Calculated properties

r2SCAN shifted to the HSE06 gap run on ZnLiP3O9 in P212121 finished: long-wavelength refractive index = 1.62, electronic dielectric constant = 2.63, refractive index n (λ = 589 nm) = 1.63, long-wavelength Δn = 0.003, double refraction for 589 nm light = 0.003, constringence = 85
r2SCAN shifted to the HSE06 gap run on VTaCu6Se8 in P-4m2 finished: long-wavelength refractive index = 2.72, electronic dielectric constant = 7.42, refractive index n (λ = 589 nm) = 3.16, long-wavelength Δn = 0.001, double refraction for 589 nm light = 0.001, photon energy hν at the 1 per micron onset of direct absorption = 2.29 eV